First-principles data

When a (010) slab of orthorhombic AlZn$_{3}$NaS$_{5}$ (Pmn2$_{1}$) is calculated with r2SCAN+rVV10, the E$_{vac}$ − E$_{VBM}$ is 3.9 eV.